First-principles data

1. bare (0001) face of ruthenium, reaction [C5H6O2]H* + Ru(acac)2(CO)2 → [C5H6O2]Ru(acac)(CO)2* + Hacac (Ru(acac)2(CO)2 = bis(acetylacetonato)dicarbonylruthenium) at a full inhibitor layer of acetylacetone (enol) (bound by Hacac → C5H7O2* + ½ H2; 2.5 per nm²), 1.57 nm² periodic slab model: optB88-vdW//r2SCAN+rVV10 (remark: not checked against measurements) reaction energy to the adsorbed products, relative to the separated reactants 0.38 eV
2. bare (110) face of tungsten, reaction HfCl4 → HfCl3* + Cl* at a full inhibitor layer of acetone (bound by acetone → C3H5O* + ½ H2; 4.7 per nm²), 1.48 nm² periodic slab model: rev-vdW-DF2//r2SCAN+rVV10 (remark: not checked against measurements) reaction energy to the adsorbed products, relative to the separated reactants -0.16 eV
3. amorphous HfO2 with 6.7×10¹⁴ OH/cm², reaction Hf(NMe2)4 → HfC8H24N4(H)* (in which the surface's O-H bond parts, with what it took from the surface in brackets; Hf(NMe2)4 = tetrakis(dimethylamido)hafnium) at a full inhibitor layer of benzotriazole (bound by benzotriazole + OH* → C6H4N3* + H2O; 4.2 per nm²), 1.19 nm² periodic slab model: ωB97M-V//r2SCAN+rVV10 (remark: not checked against measurements; one patch of a glass that a learned potential made; the inhibitors move aside, over an unknown barrier) ΔE‡ relative to the separated reactants 1.18 eV, activation barrier from the adsorbed state 2.16 eV
4. bare Cu(111), reaction C8H17S* + H2 → OctSH + H* at a full inhibitor layer of 1-octanethiol (bound by OctSH → C8H17S* + ½ H2; 6.1 per nm²), 1.48 nm² cell, gas at 10 Pa: transition-state theory on r2SCAN+rVV10 (remark: this method missed its lab check on layers' densities and losses; a higher saddle may lie on the way) lg(k_rev/s⁻¹), T = 250 °C 10.2, log10 of the reaction probability at 250 °C -18.1
5. methylated amorphous SiO2 (a model of SiOCH), with 2.8 Si-CH3 and 1.4 OH per nm², reaction O-H* + Ir(MeCp)(chd) → O-Ir(chd)* + MeCpH (Ir(MeCp)(chd) = (1,3-cyclohexadiene)(methylcyclopentadienyl)iridium), 1.45 nm² cell: ωB97M-V//r2SCAN+rVV10 (remark: not checked against measurements; one patch of a glass that a learned potential made; the slab may have a lower form) reaction energy to the adsorbed products, relative to the separated reactants 0.21 eV, reaction energy from the separated reactants to the separated products 1.53 eV, annealed-surface reaction energy, separated reactants to separated products 1.32 eV, by-product desorption energy 1.32 eV
6. bare TiN(100) surface, Mo(CO)6 adsorbed on a full inhibitor layer of pyridine (bound by pyridine → C5H4N* + ½ H2; 4.5 per nm²), less one molecule per cell,, 1.78 nm² periodic slab model: r2SCAN+rVV10 (remark: its electronic state is in doubt) nearest-neighbor distance from the molecule's O to inhibitor H 2.34 Å, precursor Mo height above the top non-hydrogen atom of the undisturbed layer 2.8 Å, adsorbate net charge from Bader analysis -0.12 e
7. bare (110) face of molybdenum, reaction MoF6 → MoF4* + F* + F* at a full inhibitor layer of 3-hexyne (bound by hexyne → C6H9* + ½ H2; 3.3 per nm²), 1.54 nm² periodic slab model: optB88-vdW//r2SCAN+rVV10 (remark: not checked against measurements; other bonds change too; the inhibitors move aside, over an unknown barrier) reaction energy to the adsorbed products, relative to the separated reactants -0.98 eV
8. amorphous Al2O3 with 7.2 F per nm², bis(ethylcyclopentadienyl)ruthenium adsorbed on a full inhibitor layer of (dimethylamino)trimethylsilane (bound by SiMe3(NMe2) → SiMe3(NMe2)*; 0.9 per nm²), 1.11 nm² cell, gas at 10 Pa: transition-state theory on HSE06-D3(BJ)//r2SCAN+rVV10 (remark: not checked against measurements; crowded by its periodic images; one patch of a glass that a learned potential made; the slab has a lower form; with estimated vibrations) base-10 logarithm of the equilibrium fractional coverage of the intact adsorbate at 250 °C, without reactions -3.9